O₇P₄Se (space group P-1, no. 2), under an applied pressure of 2 GPa
functional: rev-vdW-DF2
remark: doubtful
electron effective mass m*: 0.87 mₑ